Computed values

| crystal | space group | case | theory | remark | result |
|---|---|---|---|---|---|
| short-circuited TiN(111)/Al$_{0.67}$Sc$_{0.33}$N(0001)/TiN(111) capacitor with a wurtzite film and N-terminated electrodes | - | 8-cation-plane alloy slab with ordered zigzag chains of the minor cation, TiN in the NaCl structure epitaxially strained to the slab, atomically abrupt contacts, no domain walls | PBEsol with a finer k-mesh on r2SCAN+rVV10 geometries | the same calculation in r2SCAN+rVV10 missed its lab check; the electrode is strained by up to 5.6%; includes any change in the interface's bonding | change in the electron barrier on polarization switching (pointing away from the electrode minus toward it) -0.02 eV |
| decomposition of surface-bound RuH(PF$_2$)$_2$ to surface-bound Ru(PF$_2$)$_2$ and hydrogen adatom on Ru(0001) | - | - | harmonic transition-state theory on r2SCAN+rVV10//rev-vdW-DF2 | the same calculation in rev-vdW-DF2 missed its lab check on barriers; no saddle, as the path falls straight to the products | log10 of the forward rate constant in s⁻¹ (200 °C) 13.0; log10 of the forward rate constant in s⁻¹ (300 °C) 13.1; log10 of the forward rate constant in s⁻¹ (400 °C) 13.0; log10 of the backward rate constant in s⁻¹ (300 °C, per site at unit coverages) 11.5 |
| NH$_2$N on the mixed hafnium/nitrogen-terminated HfN (100) surface | - | - | RPBE//rev-vdW-DF2 | the same calculation in rev-vdW-DF2 missed its lab check | formation energy (against NH3(g) and H2(g)) 1.78 eV |
| cobalt monosilicide (CoSi) | No. 198 | freestanding 0.66 nm (100) film, 12-atomic-layer slab, both sides Co/Si-terminated and cleaved 0.87 Å above the next Co/Si plane, top side covered by an ordered O overlayer (5.2 atoms nm⁻²), at 300 K, current parallel to the less conductive in-plane <100> axis | r2SCAN meta-GGA | not checked against measurements; magnetic here, unlike the bulk, perhaps spuriously; for the clean film: functionals differ widely on its moments | ratio to the clean film's ballistic conductance (along the same crystal direction) 0.558 |
| a-In$_2$O$_3$ | - | O atom (neighbours In at 2.10 Å (which has 5 O), In at 2.20 Å (6 O), In at 2.24 Å (6 O), In at 2.27 Å (5 O)), pristine, quenched model 2, 1 eV broadening, energies calibrated against the measured ZnO peak | LAK with a full core hole on r2SCAN geometries | not checked against measurements; a learned potential made the glass | peak cross-section of the O K-edge absorption (1st of 2 peaks) 1.35 Mb; peak cross-section of the O K-edge absorption (2nd of 2 peaks) 0.65 Mb |
| aluminum nitride (AlN) | - | O$_{\mathrm{N}}$–Li$_{\mathrm{Al}}$ pair, most favourable atomic arrangement for each defect charge | HSE06 hybrid DFT | not checked against measurements | transition level above the valence band top at a hydrostatic volume change of -1.5% (0/-1) 1.224 eV; transition level above the valence band top at a hydrostatic volume change of +1.5% (0/-1) 1.236 eV; transition level above the valence band top at -2% biaxial strain in the (001) plane (0/-1) 1.332 eV; transition level above the valence band top at +2% biaxial strain in the (001) plane (0/-1) 1.096 eV; transition level above the valence band top at -1% strain under uniaxial stress along [100] in the most favourable orientation (0/-1) 1.250 eV; transition level above the valence band top at +1% strain under uniaxial stress along [100] in the most favourable orientation (0/-1) 1.203 eV |
| diffusion of Ag along the Σ9 (221)[1$\bar{1}$0] symmetric tilt grain boundary of fcc Cu | - | - | DFT (PBEsol) | the same calculation in r2SCAN missed its lab check | activation energy including any defect formation (along [11-4]) 1.20 eV |
| a shorted capacitor of wurtzite AlN (0001) between Rh(111) electrodes | - | 8 cation planes thick, fcc Rh strained to fit the film, abrupt single-domain model | LDA on r2SCAN+rVV10 geometries | not checked against measurements | out-of-plane electric field in the film (negative if it opposes the polarization) -0.4 MV/cm |
| gaseous CuO⁻ | - | singlet, anion of: copper monoxide | B2GP-PLYP-D3(BJ)//ωB97X-D3(BJ) | - | electronic energy of the triplet relative to the singlet 0.83 eV |
| bare RuAl(110) | - | surface Al atom (bonded to 6 Ru and 2 Al, and to Ta of the adsorbate; 0.3 Å below the adsorbate-free surface's top heavy atom) beside intact adsorbed TaCl5, coverage 1.00 per nm² | PBEsol ΔSCF on r2SCAN+rVV10 geometries | its lab check passed, but had no case like this; at best metastable, as a reacted form is lower | core-level Al 2p3/2 binding-energy shift (relative to the substrate's own line) -0.26 eV |
| Ruddlesden-Popper Sr3Ti2O7 | - | (001) film clamped to the lattice of SrMoO3, space group Cmc21, the ideal Ruddlesden-Popper cell's axes a ≤ b | DFT (PBEsol) | not checked against measurements; functionals give different space groups; the cell is polar, so this may be a frozen ferroelectric's response | ionic polarization from formal charges 13.1 μC/cm² |
| dihafnium silicide (Hf$_2$Si) | No. 140 | stoichiometric composition | RPBE + transition-state theory with r2SCAN vibrations | the same calculation in r2SCAN missed its lab check on diffusion in compounds; a lower path may exist | Arrhenius activation energy at 300 °C of the net-transport (not tracer) diffusivity of Hf (in the basal plane) 5.35 eV; log10 of the net-transport (not tracer) diffusivity of Hf in cm²/s at 100 °C (in the basal plane) -72.5; log10 of the net-transport (not tracer) diffusivity of Hf in cm²/s at 300 °C (in the basal plane) -47.3; log10 of the net-transport (not tracer) diffusivity of Hf in cm²/s at 400 °C (in the basal plane) -40.3 |
| reaction TiI4* + SiH3* → TiI3* + SiH3I* on the Si-terminated C54-TiSi2(111) surface | - | - | harmonic transition-state theory on r2SCAN+rVV10//rev-vdW-DF2 | the same calculation in rev-vdW-DF2 missed its lab check on barriers | log10 of the forward rate constant in s⁻¹ (200 °C, per site at unit coverages) 8.0; log10 of the forward rate constant in s⁻¹ (300 °C, per site at unit coverages) 8.7; log10 of the forward rate constant in s⁻¹ (400 °C, per site at unit coverages) 9.2 |
| amorphous phase of In-Ga-Zn-O with 4:2:3 cation stoichiometry | - | O atom (bonded to 1 In, 1 Ga and 1 Zn; 3.32 Å from the defect) at an O vacancy holding one H (charge -1; as H on metal; the missing O was bonded to 2 In and 1 Ga; nearest metals Ga at 1.7 Å, In at 2.1 Å, Zn at 2.7 Å, In at 3.4 Å and Zn at 3.5 Å) | r2SCAN meta-GGA | such values missed their lab check; a learned potential made the glass; it may ionize in a larger cell; metals trap two of the electrons, and in HSE06 such forms are almost never as stable as charge +1; includes a lasting rearrangement of the glass | quadrupole coupling C_Q of ¹⁷O 6.51 MHz; field-gradient asymmetry η 0.15 |
| bare W(110) | - | reaction MoOF4 → MoF4* + O*, 1.13 nm² cell, gas at 10 Pa | transition-state theory on rev-vdW-DF2//r2SCAN+rVV10 | this method missed its lab check on sticking probabilities; a higher saddle may lie on the way; a structure isn't fully relaxed | log10 of the reverse rate constant in s⁻¹ (250 °C) 4.5 |
| Cu–W pair (neutral atoms, isolated) | - | lowest state found, referenced to the free atoms | scalar-relativistic ωB97M-V | not checked against measurements; lacks spin-orbit coupling, which matters here | interaction energy (1 Å apart) 147.0 eV; interaction energy (1.1 Å apart) 89.90 eV; interaction energy (1.2 Å apart) 55.31 eV; interaction energy (1.3 Å apart) 34.21 eV; interaction energy (1.4 Å apart) 21.20 eV; interaction energy (1.5 Å apart) 13.03 eV |